Calculated properties

CaSc2Pd2 [P4/mbm] | HISS | calculated band-gap energy 0.00 eV
ZrN [P-62m] | MS0 | density of states within about 0.4 eV of the Fermi energy 0.550 states/eV per atom
In4Ga3Te6Se [P-1] | PBEsol | lowest zone-centre optic mode frequency (negative when imaginary) 43.49 cm^-1
SnPtO4, neutral Sn vacancy in a sheet, 36-atom cell | r2SCAN (remark: doubtful: two programs disagree under PBEsol) | net magnetic moment of the simulation cell (spin only) 4 μB | max. atomic spin moment ms 0.409 μB
LaRhNiSnSb [P4/nmm], (100) surface, 4.4 Å film | HSE06 | calculated band-gap energy 0.00 eV
Sn2Ge4SeTe5 [P1] | PBEsol | cell length a 4.219 angstrom | lattice parameter b 7.510 angstrom | unit-cell edge length c 11.11 angstrom
Sc4Rh2PdZn [R-3m], neutral Rh-on-Pd antisite defect, 32-atom cell, from the pure elements | r2SCAN+SOC (remark: doubtful: it includes the strain energy of another functional's geometry) | ΔEf -0.35 eV
ZrCrAlC(11-20) surface [P-6m2], 7.7 Å film | BLYP (remark: doubtful: it includes the strain energy of another functional's geometry) | surface energy γ 1.35 J/m2
ordered In0.2Ga0.2Al0.6N [Cm], neutral Al-site vacancy (site 3 of 3), 30-atom cell | HSE06 | calculated largest energy gap near the Fermi level 1.206 eV | calculated E_LUMO − E_HOMO 0.714 eV | net magnetic moment of the simulation cell (spin only) 3 μB | max. atomic spin moment ms 0.577 μB
Mg3ZnAl(110) surface [C2/m], 4.2 Å film | r2SCAN+D3(BJ) | surface energy γ 0.89 J/m2
LuPb2 [I4/mmm], (101) surface, 7.3 Å film | r2SCAN+rVV10+SOC | density of states within about 0.2 eV of the Fermi energy 0.722 states/eV per atom
GdPdBi, (110) film, about 12 Å thick | r2SCAN | work function φ 3.62 eV
Ba2Zn2SiSn [P-6m2], (11-20) surface, 4.5 Å film | HSE06 | EA 2.25 eV
IrRh2Al8 [P1], neutral Rh-on-Al antisite defect (site 8 of 8), 33-atom cell | AM05 | density of states within about 0.4 eV of the Fermi energy 0.361 states/eV per atom
Cs2PoAt6 [Fm-3m] | PET-MAD-S 1.6 (machine-learned potential) | cell volume per atom 52.7 Å³/atom
WP4(001) surface [C2/c], 8.1 Å film | r2SCAN | mean nearest-neighbor separation 2.234 angstrom | z_max − z_min of the slab's atomic positions 6.523 angstrom | shortest interatomic contact 2.186 angstrom
Cs2LaAgI6, film with its surfaces parallel to the (10-10) planes, about 7 Å thick, with Cl for the outermost I | HSE06 | ionization potential (IP) 5.73 eV
Ra2Sn(111) surface [Fm-3m], 14.7 Å film | PBEsol (remark: doubtful) | work function φ 2.08 eV
KClF2 [R-3m] | PBEsol | elastic stiffness c11 24.01 GPa | elastic stiffness c12 12.53 GPa | elastic stiffness c13 14.73 GPa | elastic stiffness c33 29.07 GPa | elastic stiffness c44 -1.00 GPa
Ta5Mo2, film with its surfaces parallel to the (0001) planes, about 13 Å thick ({111} on the underlying cubic axes) | PBEsol | work function φ 3.77 eV
InAl2AsSb2 [Imm2] | r2SCAN | heat of formation -0.34 eV/atom
CuPt4Pd3 [Fmmm] | PET-OMat-S (machine-learned potential) | cell volume per atom 15.0 Å³/atom
HfNiGe2(100) surface [Pmn21], 5.8 Å film | LDA (remark: doubtful: it includes the strain energy of another functional's geometry) | surface energy γ 1.71 J/m2
ordered GaP0.375As0.25Sb0.375 [P3m1], Si substituting for Ga (next to 1 P and 3 Sb), 1 in 24 | r2SCAN | calculated E_LUMO − E_HOMO 0.000 eV